DFT results

crystal, symmetry, functional, result
Ba₃Zn₈Al₃, Immm, DFT-r2SCAN, 400–700 nm absorption cross section per volume of a sphere in water in the small-particle limit 15 μm²/μm³; 700–1350 nm absorption cross section per volume of a sphere in water in the small-particle limit 4.8 μm²/μm³
Ti₂NbTe, P4/mmm, DFT-r2SCAN, optical reflectivity R at 450 nm 48 %; optical reflectivity R at 550 nm 53 %; optical reflectivity R at 633 nm 51 %; optical reflectivity R at 650 nm 53 %
HfNb₃B₄, Pmm2, DFT-r2SCAN, zz component of the Hf electric-field-gradient tensor in its principal axis system -4.18 ×10²¹ V/m²; asymmetry parameter of the electric field gradient at Hf 0.16; absolute value of the nuclear quadrupole coupling constant of hafnium 341 MHz; highest ν_NQR(Hf) 72.9 MHz
Cs₂NaSbS₄, Fddd, r2SCAN+rVV10, absolute value of the nuclear quadrupole coupling constant of sodium 1.48 MHz; highest ν_NQR(Na) 0.775 MHz; zz component of the Sb electric-field-gradient tensor in its principal axis system 1.78 ×10²¹ V/m²; asymmetry parameter of the electric field gradient at Sb 0.98; absolute value of the nuclear quadrupole coupling constant of antimony 23.4 MHz; highest ν_NQR(Sb) 6.20 MHz
SrAg₂GeSeS₃, P1, DFT-r2SCAN, linear pressure coefficient of E_g -27.0 meV/GPa; calculated band gap volume deformation potential 1.12 eV; calculated change in the smallest direct energy gap per unit volumetric strain 2.02 eV; bulk modulus under hydrostatic loading 41.5 GPa
Rb₆MnI₈, R3̄, r2SCAN+U+rVV10, 4p orbital population per Rb atom (occupied states) 6.0; Rb 4p-band center vs. VBM (occupied states) -9.83 eV; 3d orbital population per Mn atom (occupied states) 5.2; Mn 3d-band center vs. VBM (occupied states) -3.53 eV; 5p orbital population per I atom (occupied states) 5.7; I 5p-band center vs. VBM (occupied states) -0.86 eV
Y₂Pd₃Ag₂, C2/m, DFT-r2SCAN, Im ε_inter at ħω = 3 eV 11; Im ε_inter at ħω = 5 eV 6.6
Pt₂Cu₂Au₃, P1̄, DFT-r2SCAN, cell volume per atom 15.3 Å^3/atom
CaAu₄Sn₅, Immm, DFT-r2SCAN, CIELAB lightness 83; a* coordinate in CIELAB color space -1; yellowness (b*) 8; CIELAB chroma C* 8
Ag₅PTe₄Br₂, Amm2, r2SCAN+rVV10, cell volume per atom 27.2 Å^3/atom
Pt₂Cu₃Zn, Cmmm, DFT-r2SCAN, optical reflectivity R at 450 nm 56 %; optical reflectivity R at 550 nm 61 %; optical reflectivity R at 633 nm 62 %; optical reflectivity R at 650 nm 63 %
C16H20Br4CdN6O8, P-1, r2SCAN+rVV10 shifted to the HSE06 gap, refractive index n for 589 nm light polarised at 41° to the c axis 1.64; refractive index n for 589 nm light polarised at 60° to the c axis 1.79; refractive index for 589 nm light polarised at an angle of 31° to the b-axis 1.87
PdAuV2S4, P-3m1, DFT-r2SCAN, bulk modulus 88 GPa
BaZnP₁₄, Pnma, DFT-HSE06, calculated electronic band gap E_g with SOC included 1.80 eV
Fr2AgAlCl6, Fm-3m, DFT-HSE06, calculated lowest direct bandgap 3.74 eV; calculated electronic band gap E_g with SOC included 3.72 eV; calculated direct band gap with SOC 3.72 eV
C₁₀H₁₂I₈N₂Te, C2/c, r2SCAN+rVV10, zz component of the N electric-field-gradient tensor in its principal axis system -1.74 ×10²¹ V/m²; asymmetry parameter of the electric field gradient at N 0.79; absolute value of the nuclear quadrupole coupling constant of nitrogen 0.858 MHz; highest ν_NQR(N) 0.814 MHz; zz component of the Te electric-field-gradient tensor in its principal axis system 2.18 ×10²¹ V/m²; asymmetry parameter of the electric field gradient at Te 0.90
Cd₅Mn₃Cl₁₆, Cm, r2SCAN+U+rVV10, distance to the convex hull 10 meV per atom; calculated density 3.70 g cm⁻³
VNi₅In, P4/mmm, DFT-r2SCAN, 3d orbital population per V atom (occupied states) 3.9; barycentre of the filled part of the V 3d band referenced to the Fermi energy -3.11 eV; 3d orbital population per Ni atom (occupied states) 8.9; barycentre of the filled part of the Ni 3d band referenced to the Fermi energy -2.33 eV; 5s orbital population per In atom (occupied states) 1.3; barycentre of the filled part of the In 5s band referenced to the Fermi energy -6.19 eV
YZr5O12, P1, DFT-r2SCAN, Bader partial charge averaged over Y sites 2.27 e; Bader partial charge averaged over Zr sites 2.69 e; Bader partial charge averaged over O sites -1.31 e
Gd₃MoO₇, P2₁2₁2₁, r2SCAN+U, effective mass of electrons 7.10 mₑ
YCo₃Ga₂, Cmmm, DFT-r2SCAN, 4d orbital population per Y atom (occupied states) 2.2; barycentre of the filled part of the Y 4d band referenced to the Fermi energy -2.25 eV; 3d orbital population per Co atom (occupied states) 7.8; barycentre of the filled part of the Co 3d band referenced to the Fermi energy -1.98 eV; 4s orbital population per Ga atom (occupied states) 1.2; barycentre of the filled part of the Ga 4s band referenced to the Fermi energy -7.07 eV
NaZr2TiF11, C2/m, DFT-HSE06, calculated lowest direct bandgap 1.78 eV
BaAuPuS₃, Cmcm, DFT-r2SCAN, formation enthalpy -1.74 eV atom⁻¹
K₆InSn₂, R3̄m, DFT-r2SCAN, CIELAB lightness 67; a* coordinate in CIELAB color space 6; yellowness (b*) -10; CIELAB chroma C* 12
Tm4O4(BO3)Cl, P21/c, DFT-r2SCAN, Bader partial charge averaged over Tm sites 2.21 e; Bader partial charge averaged over B sites 2.42 e; Bader partial charge averaged over O sites -1.49 e; Bader partial charge averaged over Cl sites -0.80 e
AcNiF6, C2/m, r2SCAN+U, Θ_CW 2.1 K
NaAgPbCl4, Imma, r2SCAN shifted to the HSE06 gap + spin-orbit coupling, a-axis refractive index at 589 nm 1.94; index of refraction for b-polarized light (589 nm) 1.98; refractive index n in the crystallographic c direction at λ = 589 nm 1.96
CaV₅O₇, P2₁/m, r2SCAN+U, electron effective mass along [101̄] 1.7 mₑ; conduction-band effective mass along b 2.4 mₑ
CsBaPaS4, I4mm, r2SCAN+rVV10, formation enthalpy -1.99 eV atom⁻¹
LiTlZnCl4, P21/m, r2SCAN+rVV10, zz component of the Zn electric-field-gradient tensor in its principal axis system 2.89 ×10²¹ V/m²; asymmetry parameter of the electric field gradient at Zn 0.75; absolute value of the nuclear quadrupole coupling constant of zinc 8.54 MHz; highest ν_NQR(Zn) 2.35 MHz
Ta₈W, I4/mmm, DFT-r2SCAN, ε_1 at 633 nm -2.2; ε_2 at 633 nm 9.8
C₉H₁₅NO₇S, P1, r2SCAN+rVV10, elastic constant C11 29.5 GPa; elastic constant C12 5.0 GPa; elastic constant C13 2.8 GPa; elastic constant C22 27.9 GPa; elastic constant C23 16.6 GPa; elastic constant C33 30.5 GPa